Formula & Space group & Method & ρ0λ within the basal plane [10⁻¹⁶ Ω m²] & ρλ along the c-axis [10⁻¹⁶ Ω m²] \\
\hline
strontium digallide & P6/mmm, no. 191 & r2SCAN & 17.25 & 38.91 \\